Simulation summary

According to BLYP, hexagonal zirconium rhenium aluminum silicide (Zr3ReAl3Si2) in P-62m, #189 has an energy of formation of -0.53 eV/atom.
At the r2SCAN+rVV10 level, rhombohedral lead rhodium fluoride (PbRhF6) in R-3m, #166 shows a density of states within about 0.2 eV of the Fermi level of 0.689 states/eV per atom, a spin polarisation near the Fermi level of -99.17 % and a largest spin moment on one atom of 0.662 μB.
At the HSE level, TiAuNiGa in F-43m shows a calculated band gap of 0.00 eV.
At the rVV10 level, SnWS2Se2 in C2/m shows a density of states within about 0.2 eV of the Fermi level of 0.434 states/eV per atom.
According to PET-OMAD-S (machine-learned potential), TiPt3Cu2 in Cmmm has a volume of 13.7 Å³/atom.
According to GGA-PBEsol, orthorhombic SrRhCoSnSi in Imm2, #44 has an energy of formation of -0.58 eV/atom.
According to GGA-PBEsol, rhombohedral zinc aluminum oxide (Zn3Al2O6) in R3m, #160 has a hole mass (harmonic mean over directions) of 1.268 m_e.
At the vdW-DF-cx level, monoclinic intermetallic Pt4CuAl3 in P2/m, #10 shows a calculated band gap of 0.00 eV.
At the r²SCAN level, triclinic C12H12Cl4CuN2 in P-1, #2 shows a calculated band gap of 1.14 eV.
According to r²SCAN, rhombohedral BaCoC2O6 in R-3m, #166 (spins ferromagnetic) has a density of states within about 0.4 eV of the Fermi level of 0.268 states/eV per atom, a spin polarisation near the Fermi level of -100 % and a largest spin moment on one atom of 2.641 μB.
At the r²SCAN level, ZrNbPd12Sb2 in I4/mmm (-0.8% uniaxial strain along [100]) shows a density of states within about 0.4 eV of the Fermi level of 0.464 states/eV per atom, an energy relative to the unstrained cell of 0.372 meV/atom and a uniaxial stress, positive in tension of -0.908 GPa.
At the LAK level, orthorhombic indium gallium oxide (InGaO3) in Cmc2_1, #36 (+2% biaxial strain in the (010) plane) shows a hole mass (harmonic mean over directions) of 1.713 m_e.
According to GGA-PBEsol, GaVO4 in I41/a has an elastic constant C33 of 18.39 GPa, an elastic constant C44 of 29.14 GPa, a Poisson's ratio (Hill average) of 0.270, a longitudinal speed of sound in a polycrystal of 4.410 km/s, a transverse speed of sound in a polycrystal of 2.474 km/s and an elastic Debye temperature of 357.7 K.
According to GGA-PBEsol, cubic intermetallic YGa3 in Pm-3m, #221 has a density of states within about 0.2 eV of the Fermi level of 0.396 states/eV per atom and a mean Fermi velocity of 7.784 10⁵ m/s.
According to r2SCAN-L, monoclinic intermetallic FeNi8Au2 in C2/m, #12 has a density of states within about 0.4 eV of the Fermi level of 0.985 states/eV per atom, a spin polarisation near the Fermi level of -63.13 % and a largest spin moment on one atom of 2.916 μB.
At the HSE level, orthorhombic ordered NaIn0.5Ga0.5Te2 in Amm2, #38 shows a volume of 36.2 Å³/atom.
According to rVV10, triclinic vanadium molybdenum telluride (V2MoTe6) in P-1, #2 has a volume of 26.3 Å³/atom.
At the HSE level, trigonal ordered Sn0.5625Si0.4375 in P3m1, #156 (-0.75% biaxial strain in the (0001) plane) shows a density of states within about 0.4 eV of the Fermi level of 0.113 states/eV per atom.
At the WC level, monoclinic mercury indium arsenide (HgInAs) in C2/m, #12 shows a volume of 23.1 Å³/atom.
At the rSCAN level, TaCr4Al3 in P4/mmm shows a net moment of 1.19 μB/atom.
According to HSE, Zr2Ni4GaSb in P-3m1 (-2% uniaxial strain along [1-100]) has a volume of 14.9 Å³/atom.
According to optB88-vdW, cubic neptunium bismuthide (NpBi) in Fm-3m, #225 has an energy of formation of 0.08 eV/atom.
At the GGA-PBEsol level, tetragonal intermetallic MnFe2Pt2Co5 in P4mm, #99 (remark: doubtful) shows a largest spin moment on one atom of 2.713 μB.
At the r²SCAN level, orthorhombic barium strontium oxide (BaSr3O3) in Imm2, #44 (+1% biaxial strain in the (001) plane) shows a volume of 27.9 Å³/atom.
According to r²SCAN, tetragonal intermetallic NbMoCo6 in P4/mmm, #123 has a transverse speed of sound in a polycrystal of 3.218 km/s and an elastic Debye temperature of 470.1 K.
According to GGA-PBEsol, monoclinic In2AlPAs2 in Pm, #6 (+1% uniaxial strain along [001]) has a hole mass (harmonic mean over directions) of 0.082 m_e, an energy relative to the unstrained cell of 0.824 meV/atom and a uniaxial stress, positive in tension of 1.050 GPa.
According to HSE, orthorhombic ordered Sn0.75Ge0.25O2 in Immm, #71 has a calculated band gap of 2.98 eV.
According to AM05, orthorhombic rubidium rhenium oxide (Rb3ReO4) in Imm2, #44 (remark: doubtful) has a hole mass (harmonic mean over directions) of 3.353 m_e.
According to r²SCAN, hexagonal ordered Zr0.75Ti0.25Sb0.5As0.5 in P-6m2, #187 (P3m1 order with 15% unlike pairs) has a volume of 21.6 Å³/atom.
At the r²SCAN level, rock-salt YN in Fm-3m (+1.5% uniaxial strain along [001]) shows an energy relative to the unstrained cell of 2.896 meV/atom and a uniaxial stress, positive in tension of 4.114 GPa.
According to GGA-PBEsol, MnCu3Zn4 in P4/mmm has a density of states within about 0.2 eV of the Fermi level of 0.348 states/eV per atom, a spin polarisation near the Fermi level of -19.41 % and a largest spin moment on one atom of 2.678 μB.
At the HSE level, SrCaF4 in P4/mmm (-3% biaxial strain in the (001) plane, other dimensions held) shows a mean distance to the nearest neighbour of 2.386 Å, a shortest distance from Sr to its first shell of neighbours of 2.438 Å and a longest distance from Sr to its first shell of neighbours of 2.440 Å.